Computed values

[PBEsol+D3] In5As2Sb3 (010) surface [#44], 11.2 Å film (remark: doubtful: it includes the strain energy of another functional's geometry): surface energy = 0.60 J/m2
[PET-OMat-S (machine-learned potential)] Ti2GaN [#194]: formation energy from the elements = -1.23 eV/atom